Simulation summary

Compound & Case & Functional & Bond length from Pb to the ligand's phenolic O [Å] & Bond length R(Pb–OH₂) [Å] \\
\hline
[Pb(C$_{6}$H$_{4}$O$_{2}$)(H$_{2}$O)$_{2}$] species in an aqueous medium & distorted seesaw, singlet, ligand bound by 2 phenolic O; ligand, in any protonation state: catecholate & B3LYP-D4/C-PCM with no outer waters & 2.272 & 2.705 \\